Task: estimate the GGA-PBEsol result for Bi replacing Sn (BiSn) in monoclinic SnGaF5 (C2/c) (16.7% Bi) (remark: doubtful: the cells may differ in a second way, such as a distortion that only some of them made, so their differences needn't come from the stated change).
Answer: lattice constant a 9.038 Å, lattice constant b 6.784 Å, lattice constant c 7.736 Å, mean distance from the doped site to its 4 nearest neighbours 2.304 Å and change in volume per atom 4.444 %

Task: estimate the PET-OMAD-S (machine-learned potential) result for tetragonal TiRh8 (I4/mmm).
Answer: elastic constant C44 189.3 GPa, Poisson's ratio (Hill average) 0.253, longitudinal speed of sound in a polycrystal 6.265 km/s, transverse speed of sound in a polycrystal 3.604 km/s and elastic Debye temperature 499.3 K

Task: estimate the GGA-PBEsol result for rhombohedral Pd3AuBi6Sb2 (R-3).
Answer: formation energy -0.2 eV per atom

Task: estimate the r2SCAN+SOC result for a neutral Pd-on-La antisite (PdLa) in tetragonal La2Pd3InSi4 (P-4m2) (30-atom cell, from the pure elements) (remark: doubtful: it includes the strain energy of another functional's geometry).
Answer: formation energy 4.0 eV

Task: estimate the OFR2 result for rhombohedral Sr2CuSi (R3m).
Answer: density of states within about 0.4 eV of the Fermi level 0.652 states/eV per atom

Task: estimate the PET-MAD-S 1.6 (machine-learned potential) result for the neutral H interstitial (H_i) in tetragonal ZnAs2 (I4122) (24-atom cell, Zn-rich).
Answer: formation energy 0.8 eV

Task: estimate the HSE result for rhombohedral InAl4N2P3 (R3m).
Answer: calculated widest gap near the Fermi level 0.605 eV and calculated gap between filled and empty levels 0.605 eV

Q: What does GGA-PBEsol give for tetragonal MoFe2Pt3 (P4/mmm)?
A: The density of states within about 0.4 eV of the Fermi level is 0.776 states/eV per atom, the spin polarisation near the Fermi level is -21.39 % and the largest spin moment on one atom is 2.880 μB.